Within r²SCAN+rVV10, one Br atom on free-standing monolayer h-BN, four-atom hole around one N (that N and its three neighbours removed) (remark: r2SCAN+rVV10 missed the one such barrier measured; bonds of the sheet break open; the top is no saddle, but the path's highest minimum; only between two bound sites, not for getting free; leaving the opening costs more) is found to have a through-sheet barrier measured from the most strongly bound site of 0.92 eV.
Within r²SCAN+rVV10, single V atom on Se-deficient freestanding monolayer GaSe, one Se atom removed from the top surface (remark: not checked against measurements; assumes that the spin changes freely; leaving the opening costs more) is found to have an E_b for penetration through the sheet, from the most stable site of 2.83 eV.
Within r²SCAN+rVV10, one gallium atom on an unsupported 1T-HfS2 monolayer with two sulfur vacancies, one on each side, at the closest possible distance (remark: not checked against measurements; may not be converged; assumes that the spin changes freely) is found to have an E_b for penetration through the sheet, from the most stable site of 0.27 eV.
individual Re atom on a free-standing 1H-WSe2 monolayer in which O occupies one Se site of the upper Se plane was studied in HSE06+rVV10 on r²SCAN+rVV10 geometries (remark: not checked against measurements; leaving the opening costs more; a lower state that displaces an atom of the sheet isn't counted), where its E_b for penetration through the sheet, from the most stable site equals 1.17 eV.
Within RPBE on r²SCAN+rVV10 geometries, single Mo atom on freestanding monolayer 1H-WS2 with one W and its six coordinating S atoms removed (remark: not checked against measurements; the empty opening is metastable; assumes that the spin changes freely; leaving the opening costs more) is found to have an E_b for penetration through the sheet, from the most stable site of 0.27 eV.